{"formula": "La2W4SiGe3C2", "sg": "I4mm", "case": "+1.6% uniaxial strain along [110], other dimensions held", "xc": "PET-MAD-S 1.6 (machine-learned potential)", "ΔE vs. the undeformed cell [meV/atom]": 4.757, "uniaxial stress (tension positive) [GPa]": 5.616}
{"formula": "calcium zinc oxide (Ca4ZnO5)", "sg": "I4, #79", "case": "+5.4% shear deformation between [001] and [110]", "xc": "DFT-PBEsol", "ΔE vs. the undeformed cell [meV/atom]": 8.280, "shearing stress [GPa]": 3.832}